{"compound": "Rh3Ti", "space_group": "Pm-3m", "system": "zirconium replacing titanium (Zr_Ti), doped with 25% zirconium", "method": "PBEsol", "average DOS within approximately ±0.4 eV of the Fermi level [states/eV per atom]": 0.904}
{"compound": "GaZn2Ag9", "space_group": "P4/mmm", "method": "r²SCAN-L", "average DOS within approximately ±0.4 eV of the Fermi level [states/eV per atom]": 0.293}
{"compound": "Sc2As", "space_group": "P-62m", "method": "r2SCAN", "average DOS within approximately ±0.4 eV of the Fermi level [states/eV per atom]": 0.947}
{"compound": "Hf2CoNiSi2Ge2", "space_group": "Pm", "method": "TASK", "average DOS within approximately ±0.4 eV of the Fermi level [states/eV per atom]": 0.352}
{"compound": "AlZr2Sc", "space_group": "P4/mmm", "system": "hafnium replacing zirconium (Hf_Zr), on 1 of 16 sublattice sites", "method": "WC", "average DOS within approximately ±0.4 eV of the Fermi level [states/eV per atom]": 0.936}
{"compound": "Y8C3NSe4", "space_group": "R-3m", "method": "HSE06", "average DOS within approximately ±0.4 eV of the Fermi level [states/eV per atom]": 0.146}
{"compound": "PtPdF5", "space_group": "C2/c", "system": "neutral Cu interstitial, 28-atom cell", "method": "r2SCAN", "remark": "doubtful", "average DOS within approximately ±0.4 eV of the Fermi level [states/eV per atom]": 0.263, "spin polarization P close to the Fermi level [%]": -35.36, "net spin magnetic moment per cell [μ_B]": 3, "largest on-site spin moment [μ_B]": 1.441}
{"compound": "A15 Nb3Al", "space_group": "Pm-3n", "system": "Pb substituting for Nb, 1 in 24", "method": "PBEsol", "average DOS within approximately ±0.4 eV of the Fermi level [states/eV per atom]": 1.018}
{"compound": "Hf5NbN6", "space_group": "P-6m2", "system": "O substituting for N (site 3 of 3), 1 in 24", "method": "HSEsol", "average DOS within approximately ±0.4 eV of the Fermi level [states/eV per atom]": 0.209}
{"compound": "AgZrHf", "space_group": "P4/nmm", "system": "zinc replacing silver (Zn_Ag), on 1 of 8 sublattice sites", "method": "r²SCAN+SOC", "average DOS within approximately ±0.4 eV of the Fermi level [states/eV per atom]": 0.878}
{"compound": "CuNiSr2P2", "space_group": "P-6m2", "system": "neutral vacancy on the phosphorus sublattice (V_P) (next to 3 Cu), 24-site supercell", "method": "PBEsol", "remark": "doubtful", "average DOS within approximately ±0.4 eV of the Fermi level [states/eV per atom]": 0.415}
{"compound": "paramontroseite vanadium(IV) oxide", "system": "rhodium replacing vanadium (Rh_V), on 1 of 8 sublattice sites", "method": "PBEsol", "average DOS within approximately ±0.4 eV of the Fermi level [states/eV per atom]": 0.492, "spin polarization P close to the Fermi level [%]": 66.12, "net spin magnetic moment per cell [μ_B]": 5.928, "largest on-site spin moment [μ_B]": 0.888}
{"compound": "SnRuSe", "space_group": "P21/c", "method": "PBEsol", "average DOS within approximately ±0.4 eV of the Fermi level [states/eV per atom]": 0.724, "Hill-averaged shear modulus GH [GPa]": 39.79, "Hill-averaged Young's modulus [GPa]": 107.2, "Hill-averaged Poisson ratio": 0.346, "speed of sound (longitudinal, polycrystalline) [km s⁻¹]": 4.509, "S-wave velocity of the polycrystalline material [km s⁻¹]": 2.187}
{"compound": "CdPt5P", "space_group": "P4/mmm", "system": "neutral phosphorus-on-platinum antisite (P_Pt) (11-fold site), 28-site supercell", "method": "r²SCAN+SOC", "average DOS within approximately ±0.4 eV of the Fermi level [states/eV per atom]": 0.323}
{"compound": "NiPt3Y2Ge4", "space_group": "C222", "method": "r2SCAN", "remark": "doubtful: it relaxed to a cell whose proportions differ from the given one's by over 8%", "average DOS within approximately ±0.4 eV of the Fermi level [states/eV per atom]": 0.509}
{"compound": "NiTi2", "space_group": "Fd-3m", "system": "manganese replacing titanium (Mn_Ti) (6-fold site), on 1 of 16 sublattice sites", "method": "HSE06", "remark": "doubtful: the cell isn't fully relaxed", "average DOS within approximately ±0.4 eV of the Fermi level [states/eV per atom]": 0.631, "spin polarization P close to the Fermi level [%]": 8.24, "net spin magnetic moment per cell [μ_B]": 3.096, "largest on-site spin moment [μ_B]": 3.958}
{"compound": "Nb7Ta2", "space_group": "C2/m", "system": "hafnium replacing niobium (Hf_Nb) (site 1 of 4), on 1 of 28 sublattice sites", "method": "r2SCAN", "average DOS within approximately ±0.4 eV of the Fermi level [states/eV per atom]": 1.320}
{"compound": "Hf2YCa3As6", "space_group": "C2/m", "system": "neutral vacancy on the hafnium sublattice (V_Hf), 36-site supercell", "method": "PBEsol", "average DOS within approximately ±0.4 eV of the Fermi level [states/eV per atom]": 0.463}
{"compound": "WTaS4", "space_group": "R3m", "system": "bismuth replacing sulfur (Bi_S) (site 4 of 4), on 1 of 16 sublattice sites", "method": "r²SCAN+SOC", "average DOS within approximately ±0.4 eV of the Fermi level [states/eV per atom]": 0.241}
{"compound": "FeCo", "space_group": "P-6m2", "system": "manganese replacing iron (Mn_Fe), on 1 of 18 sublattice sites", "method": "r2SCAN", "average DOS within approximately ±0.4 eV of the Fermi level [states/eV per atom]": 0.985, "spin polarization P close to the Fermi level [%]": -73.04, "net spin magnetic moment per cell [μ_B]": 81.59, "largest on-site spin moment [μ_B]": 3.319}
{"compound": "Zn5Ir2La5", "space_group": "C2/m", "method": "BLYP", "average DOS within approximately ±0.4 eV of the Fermi level [states/eV per atom]": 0.887}
{"compound": "ZnCoHf", "space_group": "P21/m", "method": "vdW-DF2", "average DOS within approximately ±0.4 eV of the Fermi level [states/eV per atom]": 0.569}
{"compound": "Ir3Fe", "space_group": "Pm-3m", "system": "lead replacing iron (Pb_Fe), on 1 of 8 sublattice sites", "method": "PBEsol", "average DOS within approximately ±0.4 eV of the Fermi level [states/eV per atom]": 1.157, "spin polarization P close to the Fermi level [%]": 20.34, "net spin magnetic moment per cell [μ_B]": 19.65, "largest on-site spin moment [μ_B]": 2.608}
{"compound": "In8RhSc2", "space_group": "P4/mmm", "system": "neutral indium interstitial (In_i), 33-site supercell", "method": "HSE06", "average DOS within approximately ±0.4 eV of the Fermi level [states/eV per atom]": 0.351}